Calculated properties

Calculations on scheelite-type PbWO4 (space group I41/a) with r2SCANh yield a formation enthalpy of -2.05 eV atom⁻¹. In the lab, PbWO4 (I41/a) shows a formation enthalpy of -1121 kJ/mol (tetragonal).
With rev-vdW-DF2, we obtain for Tl-2212 (Tl-2212) a unit-cell edge length a of 3.853 Å and a length of lattice vector c of 29.925 Å. Measurements on it find a = 3.855, c = 29.318 Å (tetragonal).
Calculations on C40 niobium disilicide (using the r²SCAN-relaxed structure) with RPA yield a formation enthalpy of -0.51 eV atom⁻¹. In experiments on it, the formation enthalpy is -138.2 kJ/mol, or -0.4774 eV/atom.
With QSGW, we obtain for Mo1 O7 Se1 Zn2 (space group P21) (using the r²SCAN-relaxed structure) a calculated direct band gap of 7.41 eV.